Q: What does HSE06@PBE give for the (010) surface of PbSO3 (P21/m) (5.4 Å film)?
A: The E_vac − E_CBM is 2.49 eV.

Q: What does RPBE+D3 give for a sheet of 4H-PbI2 (P6_3mc) (3 layers)?
A: The E_vac − E_CBM is 3.64 eV.

Task: estimate the HSE06 hybrid DFT result for a sheet of GeSb2Se2Te2 (R3m) (1 layer) (remark: doubtful).
Answer: E_vac − E_CBM 5.36 eV

Q: What does DFT (PBE) give for the (11-20) surface of AlBN2 (R3m) (4.3 Å film)?
A: The E_vac − E_CBM is 3.74 eV.

Q: What does DFT (PBEsol) give for the (11-20) surface of AlGa4P4As (R3m) (3.9 Å film)?
A: The E_vac − E_CBM is 3.81 eV.

Task: estimate the r2SCAN+rVV10 result for a sheet of Janus SnSSe (2 layers) (remark: doubtful).
Answer: E_vac − E_CBM 5.60 eV

Task: estimate the r2SCAN+rVV10 result for the (1 0 0) surface of TiO2(B) (11.7 Å film).
Answer: E_vac − E_CBM 4.62 eV
Measurements on TiO2 (rutile, P42/mnm) find an electron affinity of 3.9 eV (approximate).

Q: What does r2SCAN meta-GGA give for the (0001) surface of BiRb3 (P6_3/mmc) (17.4 Å film)?
A: The E_vac − E_CBM is 1.82 eV.

Task: estimate the HSE06+D3(BJ) result for the (1 1 0) surface of zincblende HgSe (11.1 Å film).
Answer: E_vac − E_CBM 4.87 eV

Q: What does AM05 give for the (1 1 0) surface of B1 PbSe (11.0 Å film)?
A: The E_vac − E_CBM is 4.30 eV.
Measurements on PbSe (Fm-3m) find an electron affinity of 4.2 eV.

Q: What does HSE06@PBE give for the (0 1 0) surface of In3AgNa2S6 (C2/m) (17.0 Å film)?
A: The E_vac − E_CBM is 3.44 eV.

Q: What does DFT-LDA give for the (1 1 0) surface of ordered Hf0.5Zr0.5O2 (I4_1/a) (3.6 Å film)?
A: The E_vac − E_CBM is 2.89 eV.

Task: estimate the HSE06@PBE result for a sheet of W2MoS5Se (remark: doubtful).
Answer: E_vac − E_CBM 3.79 eV

Task: estimate the RPBE result for the (11-20) surface of GaCuPCl (R3m) (5.8 Å film).
Answer: E_vac − E_CBM 4.18 eV

Q: What does BLYP+D3 give for a sheet of BiSbSeTe2?
A: The E_vac − E_CBM is 3.98 eV.

Task: estimate the DFT (PBEsol) result for a sheet of PbZn3Si2Cl18.
Answer: E_vac − E_CBM 6.09 eV

Task: estimate the DFT (PBE) result for the (1 0 0) surface of CdSrGeTe4 (P-42m) (21.0 Å film).
Answer: E_vac − E_CBM 5.07 eV

Q: What does PBE+D3(BJ) give for a sheet of 1T-SnSe2 (2 layers)?
A: The E_vac − E_CBM is 5.29 eV.
Experiment gives SnSe2 (P-3m1) an electron affinity of 5.18 eV (n-type).

Task: estimate the PBE+D3(BJ) result for a sheet of 1T-PtSe2 (P-3m1) (1 layer).
Answer: E_vac − E_CBM 4.30 eV

Q: What does RPBE give for the (0 0 1) surface of BaSeS3 (P2_1/m) (13.6 Å film)?
A: The E_vac − E_CBM is 3.63 eV.

Task: estimate the DFT-LDA result for a sheet of BiSbSTe2 (R3m) (3 layers) (remark: doubtful).
Answer: E_vac − E_CBM 4.74 eV

Task: estimate the PBE0@PBE result for the (1 0 0) surface of ordered Ga0.8Al0.2P (Imm2) (5.8 Å film).
Answer: E_vac − E_CBM 4.47 eV

Task: estimate the SCAN result for the (1 1 0) surface of diamond-cubic Ge (Fd-3m) (4.0 Å film, hydrogen-capped).
Answer: E_vac − E_CBM 3.03 eV

Q: What does LAK give for a (100) film of BaHCl (about 9 Å thick, with Pb for the outermost Ba)?
A: The E_vac − E_CBM is 2.51 eV.

Task: estimate the DFT (PBEsol) result for the (1 1 1) surface of vacancy-ordered double perovskite HfCs2Cl6 (17.9 Å film).
Answer: E_vac − E_CBM 2.66 eV

Task: estimate the r2SCAN+D3(BJ) result for the (0001) surface of BiLi3 (P6_3/mmc) (17.0 Å film).
Answer: E_vac − E_CBM 2.14 eV

Q: What does optB88-vdW give for the (0 1 0) surface of β-NaFeO2-type GaLiS2 (7.9 Å film)?
A: The E_vac − E_CBM is 3.75 eV.

Task: estimate the PBE+D3 result for a sheet of BiCdO2Cl (P2_1/m) (1 layer).
Answer: E_vac − E_CBM 3.47 eV

Task: estimate the PBE+D3(BJ) result for a sheet of As2SSe2 (Cm) (1 layer) (remark: doubtful).
Answer: E_vac − E_CBM 4.23 eV

Q: What does r2SCAN meta-GGA give for the (110) surface of zinc-blende SiGe (F-43m) (11.8 Å film, hydrogen-capped)?
A: The E_vac − E_CBM is 3.40 eV.

Task: estimate the HSE06 hybrid DFT result for the (0 1 0) surface of InCu2LaO4 (C2/m) (9.1 Å film).
Answer: E_vac − E_CBM 2.33 eV

Q: What does r2SCAN meta-GGA give for the (0 1 0) surface of AlB2N3 (Cc) (8.0 Å film)?
A: The E_vac − E_CBM is 2.49 eV.